Simulation summary

formula; case; method; remark; result
glassy In2O3; In atom (bonded to 4 O at 2.06 to 2.14 Å), defect-free, melt-quenched sample 6; r2SCAN with semicore states; "such values missed their lab check, which had only other elements; a learned potential made the glass"; ¹¹⁵In C_Q 272 MHz
amorphous In-Ga oxide (In:Ga = 1:5); "Ga atom (neighbours O at 1.84, 1.87 and 1.87 Å; H at 1.54 Å; nearest metal Ga at 3.13 Å; 1.54 Å from the defect) at an O vacancy holding two H (charge 0; as two H on metals; the missing O was bonded to 1 In and 2 Ga; nearest metals Ga at 2.0 Å, In at 2.0 Å, Ga at 2.4 Å, Ga at 3.0 Å and Ga at 3.2 Å)"; LAK ΔSCF on r2SCAN geometries; "not checked against measurements; a learned potential made the glass"; Ga 2p core-level binding energy shift relative to the Ga average in the defect-free film 0.10 eV
indium dangling bond with two P neighbours and one O neighbour plus an added F atom, near a HfO2/InP(001) (In-terminated) interface; depth 1.0 Å in InP from interface 2, between its lower cation-terminated (001) face and HfO2; HISS; "one site in one model; the site was built around H, so may be tight; a lower structure may be missing; the passivant doesn't stay bonded at the defect; the defect moves or rebonds away from this site; its depth differs with its charge; not checked against measurements"; "final-minus-initial energy of the passivation reaction, exchanging atoms with molecular F2, at EF = Ev + Eg/2 of InP -3.43 eV; passivation reaction energy (negative if exothermic) from HF, releasing 1/2 H2, Fermi level at mid-gap of InP -0.39 eV"
substitutional niobium (Nb_Hf) near the interface in an amorphous HfO2-on-SiO2 stack, both layers amorphous; distance to interface 2 = 0.2 Å, in a-HfO2, O coordination number 7; DFT-r2SCAN; "one site in one model; shallow levels aren't counted; includes a wider rearrangement of the stack"; "stable charge state at the VBM of amorphous HfO2 1 e; q(EF = E_CBM), a-HfO2 -3 e"